First-principles data

isolated neutral O–Au atom pair, lowest state found, referenced to the free atoms | scalar-relativistic MP2 (remark: not checked against measurements) | V(r = 0.2 Å): 9863.3 eV | V(r = 0.25 Å): 6105.9 eV | V(r = 0.3 Å): 3951.4 eV | V(r = 0.35 Å): 2644.1 eV | V(r = 0.4 Å): 1839.2 eV | V(r = 0.45 Å): 1319.5 eV
bare α-Al2O3(0001), Cl atom (bonded to Al of the surface) of reacted SiMeCl3 (split into CH3Cl2Si (on Al and O) and Cl (on Al)), coverage 0.73 per nm² | r2SCAN on r2SCAN+rVV10 geometries (remark: other products may be lower) | Bader charge on Cl in the ground state: -0.83 e | atoms-in-molecules (AIM) charge on Cl with the core vacancy present and its charge counted: 0.02 e | Bader electron gain ΔN of the adsorbate in response to core ionization (overestimates the transferred charge): 0.13
the reaction Co(acac)3(g) + 2 Si2Cl6(g) + 3/2 H2(g) → CoSi(s) + 3 SiCl4(g) + 6 C2H4(g) + 3 CO2(g), acac: acetylacetonate | rev-vdW-DF2 (remark: this method missed its lab check, putting depositions too far uphill) | electronic contribution to the reaction energy: 2.74 eV | ΔG_rxn (200 °C, each gas at 1 bar): -3.18 eV | ΔG_rxn (300 °C, each gas at 1 bar): -4.33 eV | ΔG_rxn (400 °C, each gas at 1 bar): -5.46 eV
a-InGaZnO (In:Ga:Zn = 1:1:2), O atom (bonded to 2 Ga and 1 Zn; 3.21 Å from the defect) at an O vacancy (charge +2; the missing O was bonded to 2 In and 2 Zn; nearest metals Zn at 1.7 Å, In at 2.6 Å, Ga at 3.0 Å, Zn at 3.1 Å and Zn at 3.2 Å) | r2SCAN (remark: not checked against measurements; a learned potential made the glass; includes a lasting rearrangement of the glass; without the cell's charged background, about 0.2 eV higher per unit of positive charge; with the core hole its sign may differ) | initial-state contribution to the O 1s binding energy shift from the average over O atoms in the defect-free film: 0.13 eV | initial-state contribution to the O 1s binding energy shift, referenced to the same atom with no defect present: 0.06 eV
reaction MoH2Cp2* + H* → MoHCp2* + H2* on Si-terminated Mo3Si(110) | rev-vdW-DF2 (remark: this method puts whole depositions too far uphill) | ΔE_rxn (species adsorbed separately): -0.30 eV
H-terminated Ge(110) (one H per surface Ge atom), etch step (*Ge)(*GeH)2GeF + HF(g) + H2O(g) → (*Ge)(*GeH)GeF2 + *GeH2 + H2O(g) (HF breaking the Ge-Ge chain bond, with H2O as the proton's relay), 1.36 nm² slab model | HSE06-D3(BJ)//r2SCAN+rVV10 with a ωB97M-V cluster correction (remark: r2SCAN+rVV10 missed its lab check on barriers) | activation energy from the adsorbed state: 2.65 eV | TS energy relative to isolated reactants: 1.77 eV | backward activation energy Ea,b (adsorbed products as reference): 1.57 eV
bare amorphous InGaZnO4, Cl atom (bonded to B) of intact adsorbed BCl3, coverage 0.86 per nm² | HSE06 ΔSCF on r2SCAN+rVV10 geometries (remark: not checked against measurements; one small patch, and a learned potential made the glass; partly dissociated, with a bond stretched by over 18%; at best metastable, as a reacted form is lower) | ΔBE(Cl 2p3/2) vs. Cl bonded to B in BCl3(g): -1.60 eV
clean Ru(0001) surface, HfI4 adsorbed on a full inhibitor layer of 3-hexyne (bound by hexyne → C6H9* + ½ H2; 3.2 per nm²), slab cell with a surface area of 1.57 nm² | transition-state theory on r2SCAN+rVV10 (remark: not checked against measurements; with estimated vibrations) | log10 k_des (k_des in s⁻¹) for desorption of the intact molecule at 150 °C: 12.1
bixbyite In2O3 (space group Ia-3), Ir on In's site, in its lowest form at each charge | DD-r2SCAN (remark: the supercell may bias an open shell's anisotropy; not checked against measurements) | lowest eigenvalue of the elastic dipole tensor in charge state +1, with the Fermi level at the VBM (positive for lattice expansion): -7.0 eV | middle of the three eigenvalues of the elastic dipole P, charge state q = +1, Fermi level pinned at the VBM, P > 0 for expansion: -6.3 eV | maximum principal elastic dipole, charge +1, EF − E_VBM = 0 (positive for expansion): -5.1 eV
fluorinated rutile-type TiO2(110) (restructured, F in on-top and bridging positions) after a surface uptake of 3.5 HF nm⁻², removal of one surface atom as H2O(g), A = 1.15 nm² per surface cell | rev-vdW-DF2//r2SCAN+rVV10 (remark: not checked against measurements; a rebuilt layer, which a real surface needn't reach; an upper bound; sensitive to the slab's thickness) | E_removal (easiest site found, any ligands from the surface): 1.15 eV
pristine CoSi2(111) terminated by a complete Si–Co–Si triple layer, O atom (in CO; bonded to C) of reacted Mo(CO)6 (split into C5MoO5 (on Co and Si) and CO (on Co)), coverage 0.91 × 10¹⁴ cm⁻² | PBEsol ΔSCF on r2SCAN+rVV10 geometries (remark: its lab check passed, but had no case like this; other products may be lower) | O 1s XPS peak position on a Fermi-referenced binding-energy scale calibrated with one measured line: 532.02 eV
diamond cubic Si (space group Fd-3m), Se on Si's site, charge +2, atom: Se with 4 Si at 2.51 Å, part of the defect | PBEsol ΔSCF on r2SCAN geometries (remark: such values missed their lab check, which had only other elements; one k-point can split like atoms by about 0.3 eV; less sure, as charge may have moved towards the hole) | Se 3d core-level binding energy shift relative to substitutional Se on the Si site in charge state 0: 1.22 eV
bare W(110), reaction MoO2Cl2 → MoOCl2* + O* at a full inhibitor layer of butylphosphonic acid (bound by BuPO3H2 → PC4H10O3* + ½ H2; 5.4 per nm²), 1.48 nm² cell, gas at 10 Pa | transition-state theory on rev-vdW-DF2//r2SCAN+rVV10 (remark: not checked against measurements; a higher saddle may lie on the way; from a constrained structure, not a true saddle; its electronic state is in doubt; other bonds change too; the adsorbed precursor is ionized, so this holds only at about one per cell; the inhibitors move aside, over an unknown barrier; the top may be a constrained point on the way into the layer; with estimated vibrations) | Arrhenius activation energy of the reaction from the adsorbed state at 400 °C: 2.16 eV | log10 of the forward rate constant from the adsorbed state (s⁻¹) at 400 °C: -4.2 | lg(rf / s⁻¹) per site, reverse reaction excluded, T = 400 °C: -10.7
an O vacancy near the interface of amorphous Al2O3 on amorphous InGaZnO4, 1.5 Å into the amorphous InGaZnO4 from interface 1, at a site bonded to 1 Ga + 2 In | HSE06 (remark: one site in one model; a metastable level; the glass itself may hold the carrier; the carrier is trapped on other atoms nearby; this method missed its lab check; includes rebonding) | vertical defect level above the valence band edge of amorphous InGaZnO4, charge state 0 to +1: 1.66 eV | Franck-Condon relaxation energy in charge state +1 after the vertical transition from 0: 0.88 eV | ΔQ = (Σ mi ΔR_i²)^½ between charge states +1 and 0: 6.5 amu^½ Å
layered hexagonal AlN (constrained planar) with 41.7% of the cations replaced by Sc in complete columns along the c axis, variable-cell relaxation to zero stress, Al28Sc20N48 supercell | r2SCAN+rVV10 (remark: not checked against measurements) | total energy difference with respect to the wurtzite phase: 73.7 meV per formula unit
unpassivated, adsorbate-free Si(001) surface, 2×1, reaction Si2H6(g) → Si2H5* + H* (dissociative adsorption; Si2H5 goes to the C atom and H to the Si atom) at the two atoms of one dimer (bare Si and bare C), lateral cell area of 2.36 nm² | transition-state theory on RPBE//r2SCAN+rVV10 (remark: r2SCAN+rVV10 missed its lab check on barriers) | base-10 logarithm of the per-site rate (s⁻¹, per free site) of barrier crossing from the gas at 1 Torr and 400 °C: -1.7 | base-10 logarithm of the per-site rate (s⁻¹, per free site) of barrier crossing from the gas at 1 Torr and 600 °C: -0.8 | base-10 logarithm of the per-site rate (s⁻¹, per free site) of barrier crossing from the gas at 1 Torr and 800 °C: -0.3 | base-10 logarithm of the per-site rate (s⁻¹, per free site) of barrier crossing from the gas at 1 Torr and 1000 °C: 0.1
dissociation of adsorbed CCHCH2CHC into adsorbed CCHCHCHC and H on Ir(111) | harmonic transition-state theory on RPBE//rev-vdW-DF2 | log10(kf/s⁻¹) at 200 °C: 1.7 | log10(kf/s⁻¹) at 300 °C: 3.7 | log10(kf/s⁻¹) at 400 °C: 5.1 | log10(k_rev/s⁻¹) at 300 °C, per site at unit coverages: 2.7
perovskite compound GdScO3, (001) film, -3% epitaxial strain, P21/m structure | r2SCAN+rVV10 (remark: not checked against measurements; 4f levels left out) | fractional contribution of oxygen to the valence band edge: 0.95 | proportion of the conduction band edge derived from scandium states: 0.75 | proportion of the conduction band edge derived from gadolinium states: 0.16 | proportion of the conduction band edge derived from oxygen states: 0.09
beta-silicon nitride (space group P63/m), carbon on the silicon site, relaxed off-site C configuration, -2 charge state | PBEsol | interatomic distance between C and the closest of the silicon atoms neighboring it or its unrelaxed position: 1.97 Å | stretching constant k(C–Si) for the nearest Si among atoms neighboring C or its starting site: 7.9 eV/Å² | C–N distance (4th nearest N among the neighbors of C and of its original site): 2.80 Å | C–N stretching force constant for the 4th nearest N among the neighbors of C and of its initial site: -0.1 eV/Å²
tetragonal tungsten disilicide (WSi2) (space group I4/mmm), C11b-type, sheared along [100] on the (001) plane, remaining stresses relaxed to zero | r2SCAN | d(Si–Si) (most elongated Si–Si bond, shear strain γ = 0%): 2.628 Å | d(Si–Si) (most elongated Si–Si bond, shear strain γ = 1.4%): 2.642 Å | d(Si–Si) (most elongated Si–Si bond, shear strain γ = 3.5%): 2.664 Å | d(Si–Si) (most elongated Si–Si bond, shear strain γ = 7%): 2.702 Å | d(Si–Si) (most elongated Si–Si bond, shear strain γ = 10.5%): 2.743 Å | d(Si–Si) (most elongated Si–Si bond, shear strain γ = 14%): 2.782 Å
Si-Si oxidation in the Si(SiH3)F2-SiH3 silicon cluster model by H2SO5(aq), 3 extra explicit H2O, preassociated etchant at 1 mol/L, multistep oxidation | r2SCAN-D4/SMD//B3LYP-D4 (remark: this method missed its lab check; the change with temperature is unreliable) | log10 of the per-bond transition state theory rate in s⁻¹ at 80 °C with 1 M preformed etchant complex: 3.5 | log10 of the per-bond transition state theory rate in s⁻¹ at 130 °C with 1 M preformed etchant complex: 3.5
the gas-phase reaction GaH2(NH2) → GaH(NH2) + H | PBE0-D3(BJ) (remark: not checked against measurements) | BDE_298: 330.0 kJ/mol | entropy of reaction at 298 K and 1 bar: 125 J/(mol K)
polar orthorhombic (Pca21) Hf0.5Zr0.5O2 with Ca on 6.25% of the cation sites and compensating vacancies on 3.12% of the O sites, (111) film at +2% biaxial strain, one quasi-random Hf15Zr15Ca2O62 cell | r2SCAN+rVV10 | CN_eff(O): 3.3 | mean O bond length: 2.145 Å
the reaction NH2* + NH* → NH3* + N* on N/Ti-terminated TiN(100) | rev-vdW-DF2 (remark: this method missed its lab check) | ETS − EIS, with the reactants adsorbed separately as the initial state: 0.83 eV
V2IrB2 (space group Pnnm), r2SCAN structure, axes c < a < b | r2SCAN + SOC + Boltzmann transport with a constant mean free path (remark: not checked against measurements) | orbital contribution to the transverse MR ratio (3-axis avg., B·λ = 100 T·nm): 2.9 % | orbital contribution to the transverse MR ratio (3-axis avg., B·λ = 1000 T·nm): 66 % | longitudinal orbital magnetoresistance Δρ/ρ at Bℓ = 100 T nm, averaged over three axes: 0.67 % | longitudinal orbital magnetoresistance Δρ/ρ at Bℓ = 1000 T nm, averaged over three axes: 13 %
pseudomorphic Al on Rh(100) | RPBE (remark: the same calculation in r2SCAN+rVV10 missed its lab check on wetting) | ΔE per atom for adding monolayer 1 from unstrained bulk metal (< 0 for wetting): -1.23 eV | energy per atom to add ML 2, referenced to strain-free bulk metal: -0.16 eV | energy per atom to add ML 3, referenced to strain-free bulk metal: 0.00 eV | Δγ = (EML/sub − E_sub − N E_bulk)/A: -2.65 J/m² | per-atom atomization energy of the first adsorbed monolayer, to free atoms and the bare substrate: 4.39 eV | energy per film atom to move the first monolayer from on top of the substrate to just below its top layer: -0.57 eV
gaseous ZnMe(GeH3), name: (germyl)(methyl)zinc | ωB97X-D3(BJ) | Hirshfeld charge on Zn: 0.42 e | sum of Hirshfeld atomic charges over the CH3 ligand: -0.24 e | Hirshfeld charge on the germyl ligand: -0.18 e
polar orthorhombic (Pca21) ZrO2 with Er on 6.25% of the cation sites and compensating vacancies on 1.56% of the O sites, stress-free, one quasi-random Zr30Er2O63 cell, single domain, axis 1 the long one and 3 along the polarization as counted from fluorite | LDA (remark: not checked against measurements) | elastic stiffness constant C44: 80 GPa | elastic stiffness constant C55: 80 GPa | elastic stiffness constant C66: 115 GPa
gaseous ZnCl(hmds), name: (bis(trimethylsilyl)amido)chlorozinc | binary-encounter-Bethe (BEB) theory on Hartree-Fock orbitals with an ωB97M-V threshold (remark: not checked against measurements) | total electron-impact ionization cross section at the peak: 30.2 Å² | electron energy at the ionization cross section maximum: 74 eV
bare β-Ga2O3(010), ligand transfer O* + NbF5 → O-NbF4* + F*, which hands F to a top Ga atom (originally bonded to 3 O), 1.37 nm² cell | r2SCAN+rVV10 (remark: not checked against measurements; a higher saddle may lie on the way; the saddle may be that of another motion; the surface is metastable, as it has a lower form) | transition state energy with respect to the separated reactants: -3.46 eV | reverse barrier: 0.97 eV
CsCl-type RuAl with a smooth, uncontaminated (211) surface, minimal surface repeat unit | r2SCAN + Boltzmann transport (remark: this method missed its lab check on pure metals) | diffuse scattering fraction 1 - p (0 for specular scattering): 0.778 | current-direction-averaged slope of film resistivity versus inverse thickness per surface, thick-film limit: 8.53 μΩ cm nm | surface-scattering contribution to the resistivity–thickness product per surface, thick-film limit, current along [01-1]: 7.56 μΩ cm nm | surface-scattering contribution to the resistivity–thickness product per surface, thick-film limit, current along [1-1-1]: 9.49 μΩ cm nm | pre-relaxation diffuseness 1 - p of electron scattering (0 if perfectly specular): 0.804 | surface-scattering contribution to the resistivity–thickness product per surface, thick-film limit, for fully diffuse scattering (p = 0): 10.96 μΩ cm nm
[Cu(C2H3N)(H2O)4]²⁺(aq), square pyramidal, doublet, ligand bound by 1 N; ligand, in any protonation state: acetonitrile | B3LYP-D4/C-PCM with 12 explicit outer waters | mean copper–ligand nitrogen bond length: 1.993 Å | mean Cu–O(H2O) bond length: 2.095 Å | number of solute–outer water hydrogen bonds with the solute as donor: 8 | H-bond count with outer waters (solute as acceptor): 3